{"formula": "MgZn5Se4Te2", "sg": "P3m1, #156", "xc": "DFT (PBEsol)", "remark": "doubtful", "direction-averaged optical dielectric constant": 7.422, "n∞ (orientational average)": 2.724}
{"formula": "antiperovskite Ni3ZnC", "case": "under biaxial strain of -0.8% in the (001) plane", "xc": "r2SCAN-L", "volume per atom [A^3/atom]": 10.5}
{"formula": "RbLi2O3", "sg": "Imm2", "xc": "vdW-DF2", "remark": "doubtful", "electron effective mass m* [mₑ]": 1.17}
{"formula": "BaMg2Cu", "sg": "R3m", "case": "on the lattice of BaMg2Au", "xc": "r2SCAN meta-GGA", "in-plane ρλ product [10⁻¹⁶ Ω m²]": 13.76, "ρ0 × λ (∥ c) [10⁻¹⁶ Ω m²]": 23.01}